We ran r²SCAN+SOC on the (1 1 0) surface of Sc<sub>2</sub>PtPd (Fm-3m, no. 225) (film thickness 11.5 Å) and found that its work function φ is 3.62 eV.
We ran vdW-DF on Fe substituting for Ni in MoNiAl10 (R-3) (1 in 4) (remark: doubtful: it includes the strain energy of another functional's geometry) and found that its substitution energy E<sub>sub</sub> is -0.12 eV.
We ran r2SCAN on the (010) surface of Ge3Si (Pmm2) (13.0 Å film, hydrogen-capped) and found that its conduction band minimum below the vacuum level is 3.68 eV.
When Pb<sub>4</sub>S<sub>3</sub>Se (Pmmn, no. 59) is calculated with PET-OMAD-S (machine-learned potential), the formation energy per atom is -0.54 eV/atom.
We ran HSE06 on Sc<sub>4</sub>Ag<sub>2</sub>InAl (R-3m, no. 166) and found that its computed band gap is 0.00 eV.
When O<sub>F</sub> in lithium hexafluorotitanate (Li<sub>2</sub>TiF<sub>6</sub>) (P-31m, no. 162) (doped with 5.56% oxygen) is calculated with r2SCAN, the total magnetic moment per cell is 1 Bohr magnetons and the largest atomic spin magnetic moment is 0.791 Bohr magnetons.
When TaNb<sub>3</sub>S<sub>8</sub> (R3m, no. 160) is calculated with r²SCAN+D3(BJ), the mean atomic volume is 19.4 Å³ per atom.
When the (1 0 0) surface of BeZnS<sub>2</sub> (Pmn2<sub>1</sub>, no. 31) (film thickness 10.8 Å) is calculated with PBEsol, the VBM depth below vacuum is 6.26 eV.